- tetragonal Nb2CoPd [P4/mmm]: r²SCAN computed Eg 0.00 eV